Simulation summary

Formula	Symmetry	Functional	Result
α-BaZn2As2	No. 62	r2SCAN	density 5.99 g/cm³; energy above competing phases -113 meV/atom; cohesive energy 2.98 eV/atom
Er2FeCo2	No. 71	r2SCAN	density 9.74 g/cm³; energy above competing phases 26 meV/atom; states at Fermi level 0.64 per eV per atom
BaPd2Sn	No. 59	r²SCAN+rVV10	density 7.66 g/cm³; energy above competing phases -17 meV/atom; cohesive energy 4.40 eV/atom; states at Fermi level 0.64 per eV per atom
RbCaI3	No. 62	r2SCAN	density 3.95 g/cm³; energy above competing phases -10 meV/atom; cohesive energy 3.15 eV/atom